Calculated properties

| compound | space group | system | method | remark | result |
|---|---|---|---|---|---|
| Al$_2$MoNb$_3$C$_2$ | P3m1 | - | GGA-PBEsol | - | enthalpy of formation -0.50 eV/atom |
| Hf3AgGa2 | P4/mmm | - | optPBE-vdW | without LO-TO splitting | top zone-centre optical mode 195 cm⁻¹ |
| TaPd2Ni | P4/mmm | -2.4% biaxial strain in the (001) plane | vdW-DF2 | - | average volume per atom 15.5 Å³ per atom |
| NbVPd8 | Cmmm | - | LDA | - | density of electronic states g(E) within roughly 0.2 eV on either side of the Fermi level 1.115 states/eV per atom |
| TiZrB2 | Amm2 | on the lattice of TiTaB2 | r²SCAN | - | intrinsic resistivity at 300 K 19.4 μΩ·cm |
| Ag$_2$CaS$_2$ | I4$_1$/amd | fixed SrAg$_2$S$_2$ cell | HSE | - | theoretical minimum direct band gap 2.979 eV |
| TiAu2Zn | Fm-3m | - | revTPSS | - | density of electronic states g(E) within roughly 0.2 eV on either side of the Fermi level 0.526 states/eV per atom; ⟨v$_F$⟩ 4.911 10⁵ m/s |
| Cd2Sc3InO8 | R-3m | -1.2% biaxial strain in the (0001) plane | GGA-PBEsol | without LO-TO splitting | top zone-centre optical mode 624 cm⁻¹ |
| AuCaSb | P6$_3$mc | +2.4% [1$\bar{1}$00] uniaxial strain, lateral dimensions fixed | HSE | - | theoretical E$_g$ 0.00 eV |
| AlIn$_3$ScN$_5$ | R3m | - | TM | - | hole effective mass m$_h$* harmonically averaged over directions 0.490 m_e |
| Cu$_4$V$_3$ | P6/mmm | - | PET-MAD-S 1.6 (machine-learned potential) | - | average volume per atom 12.7 Å³ per atom |
| Ta2V3CN4 | P3m1 | - | HSE | - | enthalpy of formation -1.03 eV/atom |
| CuNb$_5$ | P4/mmm | - | r²SCAN | - | (ρλ)_c 11.84 10⁻¹⁶ Ω m² |
| Cu2ThBr6 | P-31m | - | HSE06+D3(BJ) | doubtful | hole effective mass m$_h$* harmonically averaged over directions 1.302 m_e |
| AuB | I4/mmm | - | HSE | - | average volume per atom 14.3 Å³ per atom |
| Ta$_7$Ni | P4/mmm | fixed TiTa$_7$ cell | SOGGA | - | density of electronic states g(E) within roughly 0.2 eV on either side of the Fermi level 0.747 states/eV per atom |